Calculated properties

| compound | space group | system | theory | remark | result |
|---|---|---|---|---|---|
| AgVF6 | C2/m | - | HSEsol+SOC | doubtful | hole effective mass m_h* harmonically averaged over directions 1.722 m₀ |
| monoclinic RbAg2AuSe2 | C2/m | - | SG4 | - | hole effective mass m_h* harmonically averaged over directions 0.473 m₀; isotropic shear modulus μ (Hill approximation) 7.75 GPa; isotropic Young's modulus in the Voigt–Reuss–Hill (VRH) scheme 19.06 GPa; highest zone-center phonon frequency of the computed cell 263.0 cm⁻¹; formation energy referenced to the P-3m1 phases of RbAg3Se2 and RbAu3Se2 -12.49 meV per atom; Poisson's ratio (Voigt–Reuss–Hill average) 0.229 |
| rhombohedral SnZrBr6 | R-3 | - | r2SCAN+D3(BJ)-ATM | - | hole effective mass m_h* harmonically averaged over directions 1.232 m₀ |
| monoclinic SiC3N4 | Pm | - | vdW-DF3-opt1 | - | hole effective mass m_h* harmonically averaged over directions 0.710 m₀ |
| tetragonal NaMg2AlS4 | I-42m | - | OFR2 | doubtful | hole effective mass m_h* harmonically averaged over directions 1.989 m₀ |
| orthorhombic Cu2SiSe3 | Cmc21 | - | LDA | - | hole effective mass m_h* harmonically averaged over directions 0.648 m₀ |
| orthorhombic Pb2Cd6Se4Te3S | Fmm2 | - | PBEsol | doubtful | hole effective mass m_h* harmonically averaged over directions 1.045 m₀ |
| monoclinic HgZnS2 | Cm | - | r2SCAN+SOC | - | hole effective mass m_h* harmonically averaged over directions 0.268 m₀ |
| tetragonal Al2TeSe4 | I4/m | - | LDA | - | hole effective mass m_h* harmonically averaged over directions 0.837 m₀; isotropic shear modulus μ (Hill approximation) 24.59 GPa; isotropic Young's modulus in the Voigt–Reuss–Hill (VRH) scheme 57.63 GPa; single-crystal elastic constant C11 60.49 GPa; single-crystal elastic constant C12 -0.28 GPa; single-crystal elastic constant C13 14.78 GPa |
| CuCd2GaTe3S | Cm | - | HSE06 | - | hole effective mass m_h* harmonically averaged over directions 0.276 m₀; formation energy referenced to the I-42m phases of CuCd2GaTe4 and CuCd2GaS4 22.94 meV per atom |
| Sn2O3 | R-3 | sheet, 1 layer | SOGGA | - | hole effective mass m_h* harmonically averaged over directions 1.199 m₀ |
| triclinic Zr4I4Br3Cl | P1 | - | rVV10 | - | hole effective mass m_h* harmonically averaged over directions 0.933 m₀; isotropic shear modulus μ (Hill approximation) 15.24 GPa; isotropic Young's modulus in the Voigt–Reuss–Hill (VRH) scheme 38.42 GPa; highest zone-center phonon frequency of the computed cell 276.6 cm⁻¹; formation energy referenced to the Cm phases of ZrICl and ZrIBr 1.074 meV per atom; Poisson's ratio (Voigt–Reuss–Hill average) 0.261 |
| SrSnO2 | Pmmn | - | MS0 | - | hole effective mass m_h* harmonically averaged over directions 1.535 m₀ |
| monoclinic HfTeSe4 | P2/m | nanosheet, 1 layer | r2SCAN+D3(BJ) | - | hole effective mass m_h* harmonically averaged over directions 0.278 m₀ |
| trigonal CaBiSbO6 | P312 | - | AM05 | - | hole effective mass m_h* harmonically averaged over directions 3.536 m₀; formation energy referenced to the P-31m phases of CaBi2O6 and CaSb2O6 4.594 meV per atom |
| monoclinic In2Ga2SSe3 | Pm | nanosheet, 1 layer | r2SCAN+D3(BJ) | doubtful | hole effective mass m_h* harmonically averaged over directions 3.369 m₀ |
| monoclinic Hf2Zr3S7Se3 | Cm | - | r2SCAN+rVV10 | - | hole effective mass m_h* harmonically averaged over directions 0.337 m₀ |
| Na3Bi3ZrS8 | R-3m | - | HSE06 | - | hole effective mass m_h* harmonically averaged over directions 0.494 m₀ |
| CdAt2 | R-3m | sheet, 1 layer | PBEsol+D3 | - | hole effective mass m_h* harmonically averaged over directions 0.502 m₀ |
| orthorhombic ZnGeSbP | I212121 | - | mBEEF | - | hole effective mass m_h* harmonically averaged over directions 0.113 m₀; formation energy referenced to the I-42d phases of ZnGeP2 and ZnGeSb2 71.53 meV per atom |
| triclinic In2Al3GaAs4Sb2 | P1 | - | TASK | - | hole effective mass m_h* harmonically averaged over directions 0.203 m₀ |
| monoclinic W3Se4STe | Cm | - | GFN1-xTB (tight binding) | doubtful: it relaxed to a cell whose proportions differ from the given one's by over 8% | hole effective mass m_h* harmonically averaged over directions 1.319 m₀; formation energy referenced to the Cm phases of W3Se5Te and W3S5Te -8.469 meV per atom |
| orthorhombic Lu2Cu2SrPbSe6 | Amm2 | - | WC | doubtful | hole effective mass m_h* harmonically averaged over directions 1.393 m₀ |
| orthorhombic Na4TlI5 | Immm | - | r2SCAN+SOC | - | hole effective mass m_h* harmonically averaged over directions 0.735 m₀ |
| monoclinic Ag2HgSiOSe3 | Cm | - | BEEF-vdW | - | hole effective mass m_h* harmonically averaged over directions 0.599 m₀ |
| triclinic Bi6Se4S2Te3 | P-1 | - | r2SCAN+D3(BJ) | - | hole effective mass m_h* harmonically averaged over directions 0.442 m₀ |
| GaAlSSe2 | Cc | - | r2SCAN | - | hole effective mass m_h* harmonically averaged over directions 0.625 m₀; isotropic shear modulus μ (Hill approximation) 23.70 GPa; isotropic Young's modulus in the Voigt–Reuss–Hill (VRH) scheme 58.05 GPa; Poisson's ratio (Voigt–Reuss–Hill average) 0.225; aggregate compressional wave velocity V_P 4.119 km/s; speed of sound (shear waves, polycrystal) 2.454 km/s |
| monoclinic Cs4Sn2Br3ClI4 | C2/m | - | PBEsol | - | hole effective mass m_h* harmonically averaged over directions 0.164 m₀; formation energy referenced to the I4/mmm phases of Cs2SnCl2I2 and Cs2SnBr2I2 0.760 meV per atom |
| SiSe2 | P-4m2 | sheet, 3 layers | rVV10 | - | hole effective mass m_h* harmonically averaged over directions 0.531 m₀ |
| tetragonal Zr2N2O | I4/mmm | - | r2SCAN+D3(BJ)-ATM | doubtful | hole effective mass m_h* harmonically averaged over directions 0.754 m₀ |
| triclinic Sn4Ge4Se7S5 | P1 | - | rev-vdW-DF2 | - | hole effective mass m_h* harmonically averaged over directions 0.615 m₀ |
| Mg2SnSiP4 | I-4 | - | LDA | - | hole effective mass m_h* harmonically averaged over directions 0.419 m₀ |